{"compound": "Hf3Se5Te", "system": "2D slab, biaxial strain ε∥ = -2.4%", "method": "MACE-MPA-0 (machine-learned potential)", "elastic strain energy [meV/atom]": 11.01, "mean in-plane 2D stress (positive = tensile) [N/m]": -1.796}